First-principles data

Formula	Symmetry	System	Functional	Remark	Result	observed
SbS₂F₆	#2	-	r²SCAN+rVV10	-	calculated band gap E_g 2.53 eV	-
ZrRu₂O₇	#52	-	r²SCAN+rVV10	-	calculated band gap E_g 0.36 eV	-
NaMn₃AlO₈	#166	-	HSE06	-	V/N 10.4 Å3/atom	-
PdTiS₂	#156	-	r²SCAN+rVV10	-	crystal density 5.21 g/cc; cohesive energy of the solid 4.90 eV/atom	-
L21 Fe₂TaAl	-	-	r²SCAN	-	shear modulus 162 GPa; Young's modulus of elasticity 397 GPa	-
Zr₂AgB₃	#164	-	r²SCAN	-	shear modulus 111.6 GPa; Young's modulus of elasticity 273 GPa	-
AgMg₂InTe₄	#82	-	r²SCAN+rVV10	-	magnetization M 0.00 Bohr magnetons per atom	-
Ba₂TeF₂	#139	-	r²SCAN+rVV10	-	bulk modulus B_0 45 GPa	-
VNi6Al	Fm-3m	-	r²SCAN	the magnetic order is undecided	magnetization M 0.02 Bohr magnetons per atom	-
Ti₃N	#182	-	r²SCAN	-	calculated band gap E_g 0.00 eV	-
Fe₃AsO₆	#146	-	r²SCAN+U	-	highest magnetic moment on any atom 3.94 μB; saturation magnetic polarisation J_s 0.00 T; lowest energy among non-FM spin configurations, referenced to FM -126.3 meV per magnetic atom	-
LaBiOSeS	#129	-	vdW-DF3-opt2	-	enthalpy of formation -1.86 eV/atom	-
BiCuSe₂	#156	(0001) slab	r²SCAN+rVV10	may be polar	surface formation energy 0.34 J/m²	-
TiOF2	P21/c	-	r²SCAN+rVV10	-	crystal density 3.97 g/cc; cohesive energy of the solid 5.84 eV/atom	TiOF2 (cubic, Pm-3m): density = 3.09 g/cm³ (X-ray diffraction)
ZrNbSi	#62	-	r²SCAN	-	crystal density 6.51 g/cc; energy above the convex hull of competing phases -51 meV/atom; cohesive energy of the solid 6.39 eV/atom; total DOS at the Fermi energy 0.56 per eV per atom	-
RhIrAl₂	#123	(103) slab	r²SCAN	-	surface formation energy 2.25 J/m²	-
NiO₂	#205	-	r²SCAN+U	-	enthalpy of formation -0.81 eV/atom	-
Rh3RuO8	Immm	double counting: following, bands: r2scan, kelvin: 600	r²SCAN+DMFT at 600 K, paramagnetic	-	calculated paramagnetic-phase band gap from dynamical mean-field theory 0.0 eV; maximum single-axis long-lived local moment of the paramagnetic phase from DMFT 1.48 μB; highest DMFT-calculated instantaneous local moment along the quantization axis 2.14 μB	-
Zr₄V₅Mo₃	#187	-	PBEsol	-	bulk modulus B_0 171 GPa	-
YTiRuO₆	#163	-	r²SCAN	-	calculated lowest direct bandgap 1.33 eV	-
Sc₂S₃	#167	-	r²SCAN	-	enthalpy of formation -2.16 eV/atom	Sc2S3 (Fddd): formation enthalpy = -1171.5 kJ/mol (298 K)
CuSi₃	#65	-	r²SCAN	-	magnetization M 0.00 Bohr magnetons per atom	-
C₅H₅N₃S₃	#15	(201̄) slab	r²SCAN+rVV10	-	surface formation energy 0.13 J/m²	-
Ca3Ni5	P63/mmc	(10-14) surface	r²SCAN	-	surface formation energy 1.07 J/m²	-